DFT results

When Fe substituting for Ni in NiAl (space group P4/mmm) (under -1% of biaxial strain in the (001) plane, 12.5% Fe) is calculated with DFT (PBE), the density of states within about 0.4 eV of the Fermi level is 0.490 states/eV per atom, the spin polarisation near the Fermi level is -1.78 %, the net spin moment of the cell is 1.18 μB and the largest spin moment on one atom is 0.916 μB.
We ran DFT (PBE) on the zinc blende SiC (110) surface (slab thickness 4.7 Å, H-passivated) and found that its distance between the film's outermost nuclei other than H is 3.064 Å and its shortest distance between two atoms other than H is 1.875 Å.
When the (001) surface of Ti5Te4 (space group I4/m) (3.7 Å film) is calculated with PET-OMat-S (machine-learned potential), the surface energy is 0.93 J/m2.
We ran DFT (PBE) on spinel MnRh2O4 and found that its largest spin moment on one atom is 4.585 μB.
We ran DFT (PBE) on the (111) face of cuprite (Cu2O) (10.0 Å thin film) and found that its surface energy is 0.74 J/m2.
We ran HSEsol on the Pb2STe (11-20) surface (space group R-3m, #166) (4.4 Å thin film) and found that its electron affinity is 3.18 eV.
We ran HSE06@PBE on cubic SbNa3 and found that its calculated smallest direct gap is 1.105 eV. Experimentally, SbNa3 (hexagonal, Na3As type, P63/mmc) has a band gap of 1.1 eV (n-type).
We ran DFT (PBEsol) on the GaB2As3 (110) surface (space group Cmc21, #36) (10.7 Å thin film) and found that its electron affinity is 4.07 eV.
When the (111) surface of cubic BaCl2 (space group Fm-3m) (8.4 Å film) is calculated with DFT-LDA, the ionization energy is 7.27 eV.
We ran optB88-vdW on the TiTaC (11-20) surface (space group P3m1, #156) (6.1 Å thin film) and found that its density of states within about 0.2 eV of the Fermi level is 0.805 states/eV per atom.
We ran PBE0 on a Se dopant on an I site (Se_I) in CsICl2 (space group R-3m, #166) (site fraction 1/8) and found that its calculated gap between filled and empty levels is 1.962 eV, its net spin moment of the cell is 1 μB and its largest spin moment on one atom is 0.498 μB.
When a neutral Se-site vacancy (V_Se) (site 5 of 7) in TiPt3SSe7 (space group Pm, #6) (24-atom supercell, referenced to the pure elements) is calculated with MACE-MPA-0 (machine-learned potential) (remark: doubtful: it includes the strain energy of another functional's geometry), the formation energy is 1.27 eV.
We ran DFT (r2SCAN) on BaSrH3NO6 (space group P-6, #174) and found that its formation energy is -1.69 eV/atom.
When the InGaAlAs3 (100) surface (space group Imm2, #44) (10.3 Å thin film) is calculated with HSE06@PBE, the calculated smallest direct gap is 1.631 eV.
We ran DFT (PBE) on a neutral Pd-site vacancy (V_Pd) (next to 1 Mn, 8 Pd and 4 Zn) in MnPd4Zn (space group P21/m, #11) (24-atom host supercell) (remark: not the ground state) and found that its density of states within about 0.4 eV of the Fermi level is 0.431 states/eV per atom, its spin polarisation near the Fermi level is 1.79 %, its net spin moment of the cell is 18.66 μB and its largest spin moment on one atom is 3.974 μB.
We ran DFT (r2SCAN) on ZrTi2N3 (space group P2/m) and found that its density of states within about 0.4 eV of the Fermi level is 0.397 states/eV per atom.
We ran DFT (PBE) on kesterite Cu2ZnSiSe4 and found that its density is 5.088 g/cm³, its mean distance to the nearest neighbour is 2.381 Å and its mean distance from Zn to its 4 nearest neighbours is 2.480 Å. Experimentally, Cu2ZnSiSe4 (orthorhombic, Pmn21) has a density of 5.25 g/cm³ (calculated from lattice parameters).
We ran DFT (r2SCAN) on Sn3SiC4 (space group P-43m, #215) and found that its hole mass (harmonic mean over directions) is 0.503 m_e, its highest zone-centre vibration of the computed cell is 698.5 cm⁻¹ and its energy of mixing from SnC and SiC in the F-43m structure is 72.03 meV/atom.
When CoCu (space group R-3m) is calculated with DFT (PBE), the density of states within about 0.4 eV of the Fermi level is 0.940 states/eV per atom, the spin polarisation near the Fermi level is -61.81 % and the largest spin moment on one atom is 1.603 μB.
We ran LDA+U on InCr3O4Cl4 (space group Pmm2, #25) and found that its net magnetic moment is 0.75 μB/atom.
When TiSnS4 (space group I-4, #82) is calculated with AM05, the calculated widest gap near the Fermi level is 0.867 eV and the calculated gap between filled and empty levels is 0.867 eV.
We ran rVV10 on a Cl dopant on a Se site (Cl_Se) in PdTeSe (space group P3m1, #156) (site fraction 1/9) (remark: doubtful: it includes the strain energy of another functional's geometry) and found that its substitution energy is -0.56 eV.
When the Fe2Si (10-10) surface (space group P-3m1, #164) (10.2 Å thin film) is calculated with SevenNet-0 (machine-learned potential), the surface energy is 1.74 J/m2.
We ran PBEsol+D3(BJ) on the LiZn3 (0001) surface (space group P63/mmc, #194) (6.4 Å thin film) (remark: doubtful: it includes the strain energy of another functional's geometry) and found that its surface energy is 1.50 J/m2.
When YScP2O8 (space group I-4m2, #119) is calculated with TPSS (remark: doubtful: it includes the strain energy of another functional's geometry), the energy of mixing from ScPO4 and YPO4 in the I41/amd structure is 18.94 meV/atom.
When a sheet of CrCoS2Br2 is calculated with DFT (PBEsol), the ionization energy is 5.74 eV.
When the (110) surface of TiTaGe2Si2 (space group F222) (6.3 Å film) is calculated with DFT (PBEsol), the work function is 4.66 eV.
We ran DFT (r2SCAN) on WMo (space group Cmmm, #65) and found that its volume is 15.8 Å³/atom.
When a neutral Se-on-S antisite (next to 3 Zr) in ZrPtS2Se2 (space group P3m1) (24-atom cell, from the pure elements) is calculated with rev-vdW-DF2, the formation energy is 0.53 eV.
We ran TPSS on the (11-20) surface of HgGeNAs (space group P3m1) (5.8 Å film) and found that its electron affinity is 4.67 eV.
When a vanadium dopant on a Hf site (site 3 of 3) in Hf3Zr3N4O6 (space group Cm, #8) (16.7% V-doped) is calculated with PBE+U, the net spin moment of the cell is 1 μB and the largest spin moment on one atom is 1.050 μB.
We ran MACE-MPA-0 (machine-learned potential) on the Pt2Pd3 (100) surface (space group C2/m, #12) (12.1 Å thin film) and found that its surface energy is 1.71 J/m2.